Calculated properties

formula  symmetry  system  functional  remark  result
BN  F4̄3m  point defect Hᵢ, neutral charge state with 1 unpaired electron  PBEsol  from a small supercell, whose images affect the defect strongly  H–N distance (2nd to 4th nearest N atoms) 2.04 Å; radial force constant kr between H and each of the 2nd to 4th closest neighbouring N atoms 2.8 eV/Å²
beta-Si₃N₄  P6₃/m  point defect Hᵢ, defect charge of -1  r2SCAN  -  H–N distance (4th to 5th nearest N atoms) 2.12 Å; H–N stretching force constant for the 4th to 5th nearest N atoms 4.0 eV/Å²; H–Si distance (3rd nearest Si atom) 2.26 Å; spring constant for stretching between hydrogen and the 3rd closest silicon atom -0.4 eV/Å²; 6th shortest H–N interatomic distance 2.30 Å; H–N stretching force constant for the 6th nearest N atom 1.2 eV/Å²
wurtzite AlN  -  point defect H_N, neutral, H relaxed off-center, resembling a vacancy-interstitial pair  HSE06  -  H···N contact distance for the 3rd to 4th closest of the N atoms adjacent to H or to its site before relaxation 2.31 Å; H–N bond-stretching force constant (3rd to 4th closest N atoms among the neighbours of H and of its original site) 2.9 eV/Å²; hydrogen–aluminum separation for the 4th to 5th nearest Al atoms in the combined coordination environment of H and its original site 3.23 Å; longitudinal spring constant between hydrogen and its 4th through 5th nearest aluminum atoms among the neighbors of its relaxed and initial positions -0.1 eV/Å²